{"formula": "ScMnRh2", "sg": "No. 225", "xc": "HSE06 hybrid DFT", "density of states within about 0.4 eV of the Fermi level [states/eV per atom]": 0.320, "spin polarisation near the Fermi level [%]": -8.90, "largest spin moment on one atom [μB]": 4.312}
{"formula": "NbCo4Pt", "sg": "F-43m", "case": "neutral Pt-on-Co antisite, 24-atom cell, from the pure elements", "xc": "r2SCAN+rVV10", "remark": "doubtful: it includes the strain energy of another functional's geometry", "defect formation energy [eV]": -0.03}
{"formula": "Ru6CuIr2Co6", "sg": "No. 8", "xc": "r2SCAN meta-GGA", "remark": "not the ground state", "calculated band gap [eV]": 0.00}
{"formula": "Ni6In2C", "sg": "P4/mmm", "case": "neutral N interstitial, 36-atom cell", "xc": "r2SCAN meta-GGA", "remark": "doubtful: the cell's symmetry or starting geometry may have kept it from a lower structure", "largest shift of a host atom [Å]": 0.955}